Calculated properties

GGA-PBE gives Nb substituting for Ta in TiWTaC3 in I4mm (1 in 5) a ΔE_sub of 0.09 eV.